Computed values

cesium lead manganese chloride (CsPb2MnCl8) (P-1, #2); r²SCAN+U+rVV10; hole mass (at 10° from [01−1]): 10 m_e
Cs2RaNb2O7 (C2/m); r²SCAN; hole mass (along a): 2.4 m_e; hole mass (along b): 2.5 m_e
Cs2MnGaH6 (P-3m1); r²SCAN; hole mass (in the ab plane): 8.4 m_e; hole mass (along c): 3.9 m_e
magnesium cobalt chromium oxide (MgCoCr4O8) (I-4m2, #119); r²SCAN+U; hole mass (in the ab plane): 10 m_e; hole mass (along c): 6.4 m_e
aluminum molybdenum oxide (AlMoO4) (Cmmm, #65); r²SCAN+U; hole mass (along c): 0.93 m_e; hole mass (along b): 6.2 m_e; hole mass (along a): 10 m_e
Ag3(NO3)2(SCN) (P-1, #2); r²SCAN; hole mass (at 4° from [1−10]): 1.0 m_e; hole mass (at 10° from [10−1]): 2.9 m_e; hole mass (at 4° from [111]): 7.4 m_e
barium terbium silver sulfide (BaTbAgS3) (C2/m, #12); r²SCAN+rVV10; hole mass (along b): 0.38 m_e; hole mass (along c): 0.74 m_e; hole mass (normal to the bc plane): 17 m_e
Zn3Co3(AsO4)4 (P21/c); r²SCAN+U; hole mass (along b): 16 m_e; hole mass (at 8° from c): 36 m_e; hole mass (at 8° from the normal to the bc plane): 47 m_e
thallium uranium hafnium selenide (Tl2U2HfSe6) (C2/m, #12); r²SCAN+rVV10; hole mass (along a): 0.86 m_e; hole mass (along b): 0.97 m_e; hole mass (normal to the ab plane): 45 m_e
Fr2NbBr4Cl2 (I4/mmm, #139); r²SCAN+rVV10; hole mass (in the ab plane): 14 m_e; hole mass (along c): 13 m_e
Li3FeIrO5 (P-1); r²SCAN+U; hole mass (at 14° from b): 2.9 m_e; hole mass (at 21° from the normal to the bc plane): 4.4 m_e; hole mass (at 3° from the normal to the ab plane): 24 m_e
actinium aluminum vanadium oxide (Ac2AlVO6) (C2/m, #12); r²SCAN+U; hole mass (at 2° from the normal to the bc plane): 9.3 m_e; hole mass (at 2° from c): 13 m_e; hole mass (along b): 14 m_e
C11H10N2O5S (P-1, #2); r²SCAN+rVV10; hole mass (at 8° from c): 5.1 m_e; hole mass (at 19° from b): 36 m_e
ordered PbTe0.5Se0.5 (R-3m, #166); r²SCAN+rVV10; hole mass (in the ab plane): 0.15 m_e; hole mass (along c): 0.14 m_e
cadmium platinum oxide (Cd2Pt3O8) (R-3m, #166); r²SCAN; hole mass (in the ab plane): 6.7 m_e; hole mass (along c): 5.6 m_e
calcium lanthanum platinum oxide (CaLa2PtO6) (P21/c, #14); r²SCAN; hole mass (along b): 2.3 m_e; hole mass (at 10° from c): 3.0 m_e; hole mass (at 10° from the normal to the bc plane): 3.6 m_e
monoclinic LiVO3 (C2/c); r²SCAN; hole mass (at 7° from the normal to the bc plane): 3.4 m_e; hole mass (along b): 6.3 m_e; hole mass (at 7° from c): 22 m_e
Ba2CdAsP (Cmc21); r²SCAN+rVV10; hole mass (along a): 0.27 m_e; hole mass (along b): 0.71 m_e; hole mass (along c): 1.3 m_e
C18H28CoN14O2S2 (P-1, #2); r²SCAN+rVV10; hole mass (at 13° from [1−10]): 6.5 m_e
cesium gadolinium telluride (CsGdTe4) (P4/nbm, #125); r²SCAN+rVV10; hole mass (in the ab plane): 0.32 m_e
Nd2Ta2O7Cl2 (C2/m, #12); r²SCAN; hole mass (along b): 1.3 m_e; hole mass (at 16° from a): 3.5 m_e; hole mass (at 16° from the normal to the ab plane): 12 m_e
Li2MnSiO4 (Pnma, #62); r²SCAN+U; hole mass (along a): 14 m_e; hole mass (along c): 18 m_e
barium strontium molybdenum oxide (Ba3Sr5Mo8O24) (P222, #16); r²SCAN+U; hole mass (along c): 1.1 m_e; hole mass (along b): 1.1 m_e
C15H10ClFO2S (P-1, #2); r²SCAN+rVV10; hole mass (at 15° from [1−11]): 2.1 m_e; hole mass (at 30° from the normal to the bc plane): 4.2 m_e; hole mass (at 13° from [011]): 7.9 m_e